Calculated properties

compound, symmetry, functional, number of electrons in occupied 3p states per K atom, centroid of the occupied K 3p PDOS (E_VBM = 0) [eV], number of electrons in occupied 3p states per P atom, centroid of the occupied P 3p PDOS (E_VBM = 0) [eV], number of electrons in occupied 2p states per O atom, centroid of the occupied O 2p PDOS (E_VBM = 0) [eV]
K2P2O5F2, "C2/c, No. 15", r2SCAN, 6.0, -10.51, 1.1, -4.94, 5.0, -2.20